Calculated properties

When LuFeTe3 (Pm-3m) is calculated with AM05, the average DOS within approximately ±0.2 eV of the Fermi level is 1.284 states/eV per atom, the electron spin polarization in an energy window around E<sub>F</sub> is -51.98 % and the maximum spin magnetic moment on a single atom is 2.379 Bohr magnetons.
When Cd2Zn3O5 (Immm) (at 4 GPa) is calculated with DFT (PBE) (remark: doubtful), the average DOS within approximately ±0.2 eV of the Fermi level is 0.056 states/eV per atom.
When Ti<sub>3</sub>W<sub>3</sub>Ir<sub>2</sub> (Pmm2) is calculated with DFT (LDA), the average DOS within approximately ±0.2 eV of the Fermi level is 0.635 states/eV per atom.
We ran DFT (PBE) on HfNbS<sub>4</sub> (P-4m2) and found that its average DOS within approximately ±0.2 eV of the Fermi level is 0.786 states/eV per atom.
When Ti<sub>4</sub>NbN<sub>5</sub> (C2/m) ((010) in-plane biaxial strain of +2%, no out-of-plane cell relaxation) is calculated with DFT (PBEsol), the average DOS within approximately ±0.2 eV of the Fermi level is 0.440 states/eV per atom, the elastic strain energy is 16.10 meV per atom and the average in-plane stress (tensile positive) is 13.17 GPa.
When SbBN2 (P-6m2) is calculated with optB88-vdW, the average DOS within approximately ±0.2 eV of the Fermi level is 0.475 states/eV per atom and the Fermi velocity averaged over the Fermi surface is 4.590 10⁵ m/s.
We ran DFT (PBEsol) on D022 VAl<sub>3</sub> ((001) in-plane biaxial strain of +3.6%, no out-of-plane cell relaxation) and found that its average DOS within approximately ±0.2 eV of the Fermi level is 0.278 states/eV per atom, its Fermi velocity averaged over the Fermi surface is 1.874 10⁵ m/s, its elastic strain energy is 35.35 meV per atom and its average in-plane stress (tensile positive) is 10.07 GPa.
When Ag3Hg3Sn2 (Pmm2) is calculated with PBE+SOC, the average DOS within approximately ±0.2 eV of the Fermi level is 0.385 states/eV per atom.
When PtNi<sub>3</sub>Si<sub>2</sub> (P-3m1) is calculated with DFT (r2SCAN), the average DOS within approximately ±0.2 eV of the Fermi level is 0.525 states/eV per atom.
When HfTi<sub>2</sub>N<sub>3</sub> (I4/mmm) is calculated with DFT (PBE), the average DOS within approximately ±0.2 eV of the Fermi level is 0.364 states/eV per atom.
We ran optB86b-vdW on PbSiGe<sub>2</sub> (P3m1) and found that its average DOS within approximately ±0.2 eV of the Fermi level is 0.227 states/eV per atom and its Fermi velocity averaged over the Fermi surface is 4.367 10⁵ m/s.
When Ag<sub>2</sub>CoMnO<sub>4</sub> (I-4m2) is calculated with LAK, the average DOS within approximately ±0.2 eV of the Fermi level is 0.431 states/eV per atom, the electron spin polarization in an energy window around E<sub>F</sub> is -45.47 % and the maximum spin magnetic moment on a single atom is 3.864 Bohr magnetons.
When hcp Zn (P6<sub>3</sub>/mmc) is calculated with vdW-DF-cx, the average DOS within approximately ±0.2 eV of the Fermi level is 0.171 states/eV per atom and the Fermi velocity averaged over the Fermi surface is 14.72 10⁵ m/s.
We ran vdW-DF-C09 on CoPdNi (I4mm) and found that its average DOS within approximately ±0.2 eV of the Fermi level is 1.128 states/eV per atom, its Fermi velocity averaged over the Fermi surface is 2.977 10⁵ m/s, its electron spin polarization in an energy window around E<sub>F</sub> is -69.64 % and its maximum spin magnetic moment on a single atom is 1.816 Bohr magnetons.
Measurements on unstrained MnS (α, Fm-3m) find an ordered moment of 5 μB (for Mn, 4.2 K). When α-MnS (in the CdS lattice) is calculated with DFT (PBEsol), the average DOS within approximately ±0.2 eV of the Fermi level is 0.306 states/eV per atom, the Fermi velocity averaged over the Fermi surface is 3.535 10⁵ m/s, the electron spin polarization in an energy window around E<sub>F</sub> is 24.00 % and the maximum spin magnetic moment on a single atom is 4.396 Bohr magnetons.
When SrHfPt<sub>2</sub>Ga<sub>2</sub> (Imm2) (at 0.5 gigapascals) is calculated with WC, the average DOS within approximately ±0.2 eV of the Fermi level is 0.585 states/eV per atom.
When TiCoMoAl (F-43m) is calculated with revTPSS (remark: doubtful: the cell isn't fully relaxed), the average DOS within approximately ±0.2 eV of the Fermi level is 1.040 states/eV per atom, the Fermi velocity averaged over the Fermi surface is 2.551 10⁵ m/s, the electron spin polarization in an energy window around E<sub>F</sub> is -8.74 % and the maximum spin magnetic moment on a single atom is 1.382 Bohr magnetons.
We ran DFT (PBE) on SrNi<sub>2</sub>Ge<sub>2</sub> (I4/mmm) (in the CaNi<sub>2</sub>Ge<sub>2</sub> lattice) and found that its average DOS within approximately ±0.2 eV of the Fermi level is 0.637 states/eV per atom.
When GaBNSb (R3m) is calculated with DFT (r2SCAN) (remark: doubtful), the average DOS within approximately ±0.2 eV of the Fermi level is 0.111 states/eV per atom.
We ran PW91 on ScTaIn<sub>2</sub>As<sub>2</sub> (F222) ((001) in-plane biaxial strain of +2.25%, no out-of-plane cell relaxation) and found that its average DOS within approximately ±0.2 eV of the Fermi level is 0.570 states/eV per atom, its elastic strain energy is 12.08 meV per atom and its average in-plane stress (tensile positive) is 4.025 GPa.
We ran r²SCAN+rVV10 on Au<sub>2</sub>AgSn (P-6m2) and found that its average DOS within approximately ±0.2 eV of the Fermi level is 0.489 states/eV per atom and its Fermi velocity averaged over the Fermi surface is 7.994 10⁵ m/s.
We ran DFT (PBE) on Ni<sub>3</sub>Al<sub>4</sub> (C2/m) (uniaxial [010] strain of -2%) and found that its average DOS within approximately ±0.2 eV of the Fermi level is 0.480 states/eV per atom.
We ran RPBE on a sheet of ZrSnSe4 (+1.2% uniaxial strain in its plane, at right angles to a shortest lattice vector) and found that its average DOS within approximately ±0.2 eV of the Fermi level is 0.226 states/eV per atom, its elastic strain energy is 0.627 meV per atom and its uniaxial membrane stress (negative in compression) is 0.518 N/m.
We ran DFT (PBEsol) on a two-dimensional (2D) nanosheet of TaWS<sub>4</sub> (in the TaWSe<sub>4</sub> lattice) and found that its average DOS within approximately ±0.2 eV of the Fermi level is 0.360 states/eV per atom.
When HgGaTe<sub>2</sub> (R-3m) is calculated with revPBE+D3 (remark: doubtful), the average DOS within approximately ±0.2 eV of the Fermi level is 0.217 states/eV per atom.
When monoclinic WP<sub>2</sub> (sheared by +4.5% between the [010] and [001] axes) is calculated with WC, the average DOS within approximately ±0.2 eV of the Fermi level is 0.273 states/eV per atom.
When Mo2P3F3 (Cmmm) (at 6 GPa) is calculated with DFT (LDA), the average DOS within approximately ±0.2 eV of the Fermi level is 0.373 states/eV per atom.
We ran DFT (PBE) on PbGe (F-43m) and found that its average DOS within approximately ±0.2 eV of the Fermi level is 0.200 states/eV per atom and its Fermi velocity averaged over the Fermi surface is 7.896 10⁵ m/s.
In the lab, Au (Fm-3m) shows a shear modulus of 27 GPa (fcc), a Young's modulus of 82.7 GPa (wrought), a C11 of 186 GPa (fcc, single crystal, 298 K) and a C12 of 157 GPa (fcc, single crystal, 298 K). When Au is calculated with optB88-vdW, the average DOS within approximately ±0.2 eV of the Fermi level is 0.291 states/eV per atom, the Fermi velocity averaged over the Fermi surface is 13.32 10⁵ m/s, the Hill-averaged shear modulus G<sub>H</sub> is 16.89 GPa, the E<sub>VRH</sub> is 48.76 GPa, the C<sub>11</sub> is 156.2 GPa and the C<sub>12</sub> is 137.0 GPa.
When InBP<sub>2</sub> (P-4m2) is calculated with WC, the average DOS within approximately ±0.2 eV of the Fermi level is 0.067 states/eV per atom.
We ran rVV10 on mackinawite (FeS) (P4/nmm) and found that its average DOS within approximately ±0.2 eV of the Fermi level is 0.550 states/eV per atom and its Fermi velocity averaged over the Fermi surface is 2.976 10⁵ m/s.
When ZrPtSe<sub>2</sub>Te<sub>2</sub> (P2/m) is calculated with DFT (PBEsol), the average DOS within approximately ±0.2 eV of the Fermi level is 0.327 states/eV per atom.